Calculated properties

Sc4MgGa3 (R-3m) by r2SCAN -> ρ 4.41 g/cm^3, E_compound − E_competing phases 48 meV/atom, cohesive energy of the solid 3.82 eV/atom, Fermi-level density of states 0.52 per eV per atom
Mn6C (Cmcm) by r2SCAN -> ρ 6.61 g/cm^3, E_compound − E_competing phases 78 meV/atom, cohesive energy of the solid 3.83 eV/atom, Fermi-level density of states 0.48 per eV per atom
CoFe₄V (#156) by r2SCAN -> ρ 7.75 g/cm^3, E_compound − E_competing phases 25 meV/atom, cohesive energy of the solid 4.80 eV/atom, Fermi-level density of states 0.42 per eV per atom
BaSi(PO4)2 (C2/m) by r2SCAN -> ρ 3.93 g/cm^3, E_compound − E_competing phases -19 meV/atom, cohesive energy of the solid 5.85 eV/atom
Mo₂O₆Sc (#136), no spin by r2SCAN -> ρ 5.45 g/cm^3, cohesive energy of the solid 6.10 eV/atom, Fermi-level density of states 0.286 per eV per atom
N₂SeU₂ (#164) by r2SCAN -> ρ 10.81 g/cm^3, E_compound − E_competing phases -134 meV/atom, cohesive energy of the solid 6.42 eV/atom, Fermi-level density of states 0.78 per eV per atom
LiClO₄·3H₂O (#186) by r2SCAN+rVV10 -> ρ 2.05 g/cm^3, E_compound − E_competing phases 9 meV/atom, cohesive energy of the solid 3.40 eV/atom [observed: density = 1.89 g/cm³]
Fe4Al3 (P1) by r2SCAN -> ρ 5.70 g/cm^3, E_compound − E_competing phases 59 meV/atom, cohesive energy of the solid 4.38 eV/atom, Fermi-level density of states 0.52 per eV per atom
Fe₅Hf₆Tc (#71) by r2SCAN -> ρ 12.85 g/cm^3, E_compound − E_competing phases 62 meV/atom, cohesive energy of the solid 5.84 eV/atom, Fermi-level density of states 0.22 per eV per atom
CuNbTe₂ (#11) by r2SCAN+rVV10 -> ρ 7.67 g/cm^3, E_compound − E_competing phases 4 meV/atom, cohesive energy of the solid 4.38 eV/atom, Fermi-level density of states 0.33 per eV per atom
B₂Dy₃Ir₇ (#166) by r2SCAN -> ρ 16.45 g/cm^3, E_compound − E_competing phases 31 meV/atom, Fermi-level density of states 0.84 per eV per atom
CHfTi₂ (#65) by r2SCAN -> ρ 7.61 g/cm^3, E_compound − E_competing phases 77 meV/atom, cohesive energy of the solid 6.34 eV/atom, Fermi-level density of states 0.72 per eV per atom
NbVCl6 (P2/m) by r2SCAN+U+rVV10 -> ρ 3.16 g/cm^3, E_compound − E_competing phases 38 meV/atom
B₃W₂ (#44) by r2SCAN -> ρ 13.70 g/cm^3, E_compound − E_competing phases 73 meV/atom, cohesive energy of the solid 7.20 eV/atom, Fermi-level density of states 0.25 per eV per atom
Co₅GaMn₄ (#166) by r2SCAN -> ρ 8.30 g/cm^3, E_compound − E_competing phases 45 meV/atom, cohesive energy of the solid 4.10 eV/atom, Fermi-level density of states 0.70 per eV per atom
Pd₃S₈ (#2) by r2SCAN -> ρ 4.67 g/cm^3, E_compound − E_competing phases 58 meV/atom, cohesive energy of the solid 3.49 eV/atom, Fermi-level density of states 0.35 per eV per atom